Computed values

[optB88-vdW] BiSbO2Te2 [No. 65], at 4.5 GPa: volume = 23.9 Å³ per atom
[PBE+D3(BJ)] BiVC2 [P63mc]: lattice constant a = 3.349 Å, lattice constant c = 13.64 Å, density = 7.118 g/cm³, mean distance to the nearest neighbour = 2.016 Å, shortest distance from C to its first shell of neighbours = 1.909 Å, longest distance from C to its first shell of neighbours = 1.966 Å
[DFT (r2SCAN)] NaMgBO3 [No. 15]: energy of formation = -2.62 eV per atom
[DFT (LDA)] Zn5HgSe6 (zinc mercury selenide) [No. 156] (remark: doubtful: the gap is so narrow that the bands may be inverted): hole mass (harmonic mean over directions) = 0.180 m_e
[DFT (r2SCAN)] TiCoAg2Al2 [Amm2], on the lattice of TiCoPt2Al2: calculated band gap = 0.00 eV
[DFT (PBEsol)] TiMo3Ge8 [Pm], -1% uniaxial strain along [100]: density of states within about 0.4 eV of the Fermi level = 0.368 states/eV per atom, energy relative to the unstrained cell = 1.115 meV/atom, uniaxial stress, positive in tension = -2.278 GPa
[HSE06@PBE] As2Te2Se [No. 160] (remark: doubtful): calculated band gap = 0.37 eV [measured: As2Te2Se (amorphous): optical gap = 0.83 eV (298 K, glass; edge at 15% transmission, 0.178 cm thick (absorption about 8 cm-1), optical transmission)]
[PET-OMat-S (machine-learned potential)] MnCd3O4 (manganese cadmium oxide) [No. 221] (remark: not the ground state): bulk modulus = 128 GPa
[DFT (LDA)] Ca2In2O5 (calcium indium oxide) [No. 139]: energy of formation = -2.05 eV per atom
[DFT (PBE)] SiSn [No. 156], +3% biaxial strain in the (0001) plane: density of states within about 0.2 eV of the Fermi level = 0.133 states/eV per atom, energy relative to the unstrained cell = 14.45 meV/atom, mean in-plane stress, positive in tension = 2.753 GPa
[GFN1-xTB (tight binding)] GaB3N2P2 [Imm2]: calculated band gap = 0.76 eV
[LAK] zinc silicon nitride [No. 156], +1.5% biaxial strain in the (0001) plane, other dimensions held: calculated band gap = 1.21 eV
[PET-OMat-S (machine-learned potential)] Zn2ZrTiO6 (zinc zirconium titanium oxide) [No. 12], -2% biaxial strain in the (001) plane: volume = 12.5 Å³ per atom
[DFT (PBEsol)] CuAuZn2Ge2 (copper gold zinc germanide) [No. 160], -2% uniaxial strain along [0001]: volume = 16.9 Å³ per atom
[MACE-MPA-0 (machine-learned potential)] Ga3Al3NAs5 [No. 25]: bulk modulus = 73 GPa
[MACE-MPA-0 (machine-learned potential)] Hf4PtSi3 [Pm]: volume = 17.6 Å³ per atom
[PET-MAD-S 1.6 (machine-learned potential)] Pb2Sn8Se5Te5 [No. 8], -2.4% biaxial strain in the (001) plane, other dimensions held: energy relative to the unstrained cell = 9.401 meV/atom, mean in-plane stress, positive in tension = -2.171 GPa
[DFT (PBEsol)] Sr3Zr2TiO9 (strontium zirconium titanium oxide) [No. 65]: energy of formation = -3.30 eV per atom
[DFT (LDA)] Ga4ScAlN6 (gallium scandium aluminum nitride) [No. 8], -2.4% uniaxial strain along [001]: calculated smallest direct gap = 2.453 eV
[DFT (r2SCAN)] KBiTi2O6 (potassium bismuth titanium oxide) [No. 121]: volume = 11.7 Å³ per atom
[DFT (LDA)] ZrSSe [P3m1]: volume = 22.2 Å³ per atom
[DFT (LDA)] Mg3Zn5O8 (magnesium zinc oxide) [No. 6], Pm order with 42% unlike pairs: volume = 11.5 Å³ per atom
[DFT (r2SCAN)] Si7C [No. 8]: density = 2.495 g/cm³, mean distance to the nearest neighbour = 2.141 Å, lattice constant a = 13.62 Å, lattice constant b = 3.632 Å, lattice constant c = 6.325 Å, β of the conventional cell = 117.4 °
[DFT (PBE)] Ba2ZrPbO6 (barium zirconium lead oxide) [No. 123], on the lattice of Ba2ZrTiO6: mean electron mass = 0.24 electron masses